Calculated properties

HSE run on SnSi3C2Ge2 (110) surface (space group Fmm2), 9.8 Å thin film finished: calculated band gap = 0.42 eV
HISS run on Zr2Ti2PdAu (space group I-4m2) finished: calculated band gap = 0.00 eV
HSE12 run on TiTa2NbMo4 (space group R-3m), (11-20) surface, 9.0 Å film finished: calculated band gap = 0.00 eV
LDA run on CsAuC2 (space group P4/mmm) finished: calculated band gap = 1.87 eV